Computed values

PBEsol predicts that rutile-phase TiO2 with 1 substitutional Ge on the Ti sublattice per 8-formula-unit supercell ((001) epilayer with -2% strain along both in-plane directions, space group C2/m, axes as in undistorted rutile, ordered a ≤ b) (remark: not checked against measurements) has a lattice constant a of 4.484 Å, a lattice constant b of 4.484 Å, a lattice constant c of 2.977 Å, a volume per formula unit of 29.94 Å³ and a largest deviation of a cell angle from 90° of 0.3 degrees.